DFT results

[r²SCAN+rVV10] bare C54-TiSi2(001), Si atom (bonded to 2 F, and to 2 Si of the surface) of intact adsorbed SiF2, coverage 0.64 per nm² (remark: the thin slab distorts; the surface is metastable, as it has a lower form; a bond of the surface opens): Si-F bond length (min) = 1.60 Å, length of the longest silicon–fluorine bond = 1.73 Å, shortest bond length Si-Si (to the surface) = 2.28 Å, longest bond length Si-Si (to the surface) = 2.29 Å, height relative to the topmost heavy atom of the surface before adsorption = 1.8 Å